Simulation summary

At the r2SCAN level, the beryllium titanium fluoride BeTiF6 (space group No. 225) (remark: without LO-TO splitting) shows a highest phonon wavenumber at q = 0 (without LO–TO splitting) of 717 cm^-1.

At the r²SCAN, of the electrons alone level, K2CdI2F2 (space group No. 139) shows an index of refraction (n) of 1.781 and a n_max − n_min of 0.152.

At the r2SCAN level, the Li-Dy-Pd-Bi compound LiDyPdBi (space group No. 216) shows a volume per atom of 20 Å3/atom.

According to r²SCAN+rVV10, LiPtBi (space group F-43m) has a calculated E_gap of 0.0 eV.

At the r2SCAN level, the sodium ruthenium palladium arsenide Na2RuPdAs2 (space group No. 129) shows a transport spin polarisation P_t (negative for minority spin) of 0.0 %, a lowest intraband plasma frequency over all polarization directions of 0.71 eV, a maximum directional plasma frequency ω_p,max of 4.02 eV, a resistivity scaling figure of merit ρ_0 × λ of 18.6 10⁻¹⁶ Ω m², a (ρλ)_min (best transport axis) of 12.8 10⁻¹⁶ Ω m² and a (ρλ)_max (worst axis) of 211.4 10⁻¹⁶ Ω m².

According to r²SCAN+rVV10, averaged at 300 K, spinel MgSc2Te4 has a mean hole effective mass m_h* of 0.57 mₑ.

According to HSE06, LaCuOSe (space group No. 129) has a calculated min. direct gap of 2.71 eV. In the lab, it shows a band gap of 2.8 eV (direct).

According to anisotropic Eliashberg theory in PBEsol, TiP-type HfP has a critical temperature within the anisotropic Migdal–Eliashberg formalism of 0.0 K.

According to r2SCAN, the titanium ruthenium carbide Ti2RuC (space group No. 123) has a mass per unit volume of 6.74 g/cm3, an atomisation energy per atom of 6.52 eV atom⁻¹ and a DOS(E_F) of 0.459 per eV per atom.

According to r2SCAN, ZrTe2Se (space group No. 11) has an rms Fermi velocity of 4.74 10⁵ m/s and a mean in-plane plasma energy ħω_p from r²SCAN of 2.57 eV.

According to PBE, Au2SO4 (space group C222) has an average LO phonon energy of 70 meV.

At the r2SCAN level, Hg7As6O18 (space group No. 155) shows a mass per unit volume of 7.46 g/cm3, a formation energy ΔE_cp relative to the most competing phases of 19 meV/atom and an atomisation energy per atom of 3.31 eV atom⁻¹.

At the Boltzmann equation in r²SCAN level, the molybdenum nitride MoN2 (space group No. 194) (temperature: 300) shows an avg. lattice thermal conductivity (LTC) at 300 K with the r2SCAN meta-GGA of 129.2 W m-1 K-1, a minimum principal component of κ_ph(300 K) from the BTE at the r²SCAN level of 124.90 W m-1 K-1, a max/min LTC anisotropy at 300 K (DFT-r2SCAN + BTE) of 1.10, a ⟨Γ/ω⟩ (phonon BTE, r2SCAN, 300 K) of 0.2 % and a fraction of the phonon thermal conductivity carried by interband tunneling at 300 K (r2SCAN BTE) of 0.0 %.

According to PBE, the hafnium nickel arsenide HfNiAs (space group No. 62) has a mass per unit volume of 11.31 g/cm3, a formation energy ΔE_cp relative to the most competing phases of -19 meV/atom, an atomisation energy per atom of 5.50 eV atom⁻¹ and a DOS(E_F) of 0.48 per eV per atom.

According to r²SCAN with spin-orbit coupling, CuIn2S3I (space group No. 8) has a r2SCAN VBM valley splitting of 0.000 meV.

At the r2SCAN level, yavapaiite-type BaTi(PO4)2 shows a maximum zone-center phonon frequency without the nonanalytic correction of 1182 cm^-1, a frequency of the most intense Raman mode in the 120–400 cm⁻¹ range of 353 cm^-1, a Raman scattering efficiency of the strongest peak in the 120–400 cm⁻¹ range of 146.3 10⁻⁹ per cm and steradian, a total Raman efficiency S_tot in the 120–400 cm⁻¹ window without LO lines of 255.6 10⁻⁹ per cm and steradian and an integrated intensity of the strongest Raman peak between 120 and 400 cm⁻¹ relative to the whole spectrum of 20 %.

At the an optimally tuned hybrid (PBE-based) level, ordered Hg0.5Zn0.5S (space group No. 26) shows a SR exact-exchange weight from optimal tuning of 25.6 % and a quadratic spread of the Wannier function used to tune the functional of 2.35 Å².

According to r²SCAN, of the electrons alone, the bismuth gallium oxide BiGaO3 (space group No. 161) has an index of refraction (n) of 2.349 and a n_max − n_min of 0.066.

According to PBEsol with the coupling to phonons, SrAg2Tl (space group Pmma) has a γ of 5.13 mJ/(mol K²).

According to r²SCAN+rVV10, Rb6MoN4 (space group P63mc) has a mass per unit volume of 4.36 g/cm3, a formation energy ΔE_cp relative to the most competing phases of 93 meV/atom and an atomisation energy per atom of 3.01 eV atom⁻¹.

According to r2SCAN, the Ti-Rh-Be compound TiRh2Be (space group No. 225) has an intraband plasma energy at the r2SCAN level of 2.20 eV, a r2SCAN electron-phonon resistivity at 77 K in the Ziman approximation of 1.23 uOhm cm, a relative temperature coefficient of the electron-phonon resistivity, d(ln ρ)/dT, at 300 K of 0.39 % per K, a τ_Drude (300 K, r2SCAN) of 99.0 fs, a ρ_max/ρ_min over crystal directions in r2SCAN of 1 and a ρ_ph(300 K) along the best-conducting direction (r2SCAN) of 10.22 uOhm cm.

At the r²SCAN+rVV10 level, the calcium thallium fluoride Ca5Tl4F2 (space group No. 139) shows a mass per unit volume of 6.59 g/cm3, a formation energy ΔE_cp relative to the most competing phases of 24 meV/atom, an atomisation energy per atom of 3.56 eV atom⁻¹ and a DOS(E_F) of 0.33 per eV per atom.

At the G0W0 with spin-orbit coupling level, Li2ZnGeS4 (space group Pmn21) shows a calculated E_gap of 4.1 eV. Measurements on Li2ZnGeS4 (α, orthorhombic) find a band gap of 4.07 eV.

At the r2SCAN level, Th3ScPb3Bi (space group Pm-3m) shows a magnetic moment per atom of 0.0 μB/atom.